Simulation summary

We ran r²SCAN on a complex of a substitutional Y impurity at the Hf site and a substitutional Lu impurity at the Hf site (Y_Hf–Lu_Hf) in baddeleyite-type hafnium dioxide and found that its binding energy (positive if they attract) (Lu_Hf(-1) + Y_Hf(-1) → Lu_Hf–Y_Hf(-2)) is -0.19 eV.

We ran r²SCAN on a complex of Na at an interstitial site and a substitutional Zr impurity at the Si site (Na_i–Zr_Si) in alpha-quartz silicon dioxide (space group P3221) (remark: the host may rearrange around Zr_Si–Na_i(-1); the host may rearrange around Na_i(-1)) and found that its binding energy (positive if they attract) (Zr_Si(0) + Na_i(-1) → Zr_Si–Na_i(-1)) is 1.08 eV.